First-principles data

amorphous InGaZnO4 (a-InGaZnO4), O atom (bonded to 1 In, 1 Ga and 1 Zn; 3.79 Å from the defect) at an O vacancy (charge 0; the missing O was bonded to 2 In and 1 Ga; nearest metals Ga at 1.7 Å, In at 1.9 Å, In at 2.7 Å, In at 3.5 Å and In at 3.6 Å) / DFT (r2SCAN) (remark: not checked against measurements; a learned potential made the glass; with the core hole its sign may differ) / initial-state O 1s core-level shift (CLS) from the mean O binding energy in the defect-free film: -0.34 eV / initial-state ΔBE(O 1s) vs. the same atom without the defect: 0.15 eV